Computed values

r2SCAN meta-GGA gives Rb3K2OsO6 [C2/m] an electron effective mass m* of 3.20 m₀. r2SCAN meta-GGA gives EuCu2Ge2 [I4/mmm] a color coordinate L* of 73, an a* value of 1, a colour coordinate b* of 5 and a chroma C* of 5.